Calculated properties

crystal	space group	method	remark	result
trigonal LiOsF6	P312	r²SCAN	doubtful	hole effective mass (harmonic mean over directions) 5.716 m₀
InGa4N5	R3m	GGA-PBEsol	-	hole effective mass (harmonic mean over directions) 0.388 m₀; G_Hill 88.20 GPa; isotropic Young's modulus in the Voigt–Reuss–Hill (VRH) scheme 226.1 GPa; elastic tensor component C11 312.1 GPa; elastic tensor component C12 107.6 GPa
tetragonal KNaRb2Se2	P4mm	r²SCAN	doubtful	hole effective mass (harmonic mean over directions) 1.784 m₀
trigonal ScAgS2	P-3m1	WC	-	hole effective mass (harmonic mean over directions) 0.351 m₀
monoclinic Ga2SeS4	C2/m	rVV10	-	hole effective mass (harmonic mean over directions) 0.745 m₀; G_Hill 14.41 GPa; isotropic Young's modulus in the Voigt–Reuss–Hill (VRH) scheme 35.94 GPa; highest phonon frequency at q = 0 for the cell used in the calculation 385.0 cm⁻¹; Poisson's ratio (Voigt–Reuss–Hill average) 0.247
tetragonal KRbRuSe2Cl4	I-4m2	r²SCAN	-	hole effective mass (harmonic mean over directions) 0.629 m₀
orthorhombic Ga3AlSbAs3	Pmm2	r²SCAN	doubtful	hole effective mass (harmonic mean over directions) 0.139 m₀
rhombohedral Hf2Pt2GeSn	R3m	r²SCAN	-	hole effective mass (harmonic mean over directions) 0.348 m₀
SnSi4C5	Imm2	GGA-PBEsol	-	hole effective mass (harmonic mean over directions) 0.585 m₀
triclinic ordered KI0.25Cl1.75	P1	PBEsol+D3	doubtful	hole effective mass (harmonic mean over directions) 0.808 m₀
rhombohedral Be4ZnSe5	R3m	GGA-PBEsol	-	hole effective mass (harmonic mean over directions) 0.440 m₀; G_Hill 45.62 GPa; isotropic Young's modulus in the Voigt–Reuss–Hill (VRH) scheme 113.9 GPa; elastic tensor component C11 141.2 GPa; elastic tensor component C12 43.97 GPa
BaMgB2O5	C2	GGA-PBEsol	doubtful	hole effective mass (harmonic mean over directions) 2.853 m₀